First-principles data

Formula; Symmetry; Theory; Remark; E_f [eV atom⁻¹]
WNi3Pt3Cu5; Cm; DFT-r2SCAN; -; -0.1
rhombohedral intermetallic FeCo3; R-3m, rhombohedral; DFT-HSE06; doubtful: it includes the strain energy of another functional's geometry; -0.1
monoclinic intermetallic Pd7AuAl8; Cm, monoclinic; DFT-r2SCAN; -; -0.7
tetragonal ZrTa2Si2 (zirconium tantalum silicide); P4/mbm, tetragonal; DFT-PBEsol; -; -0.7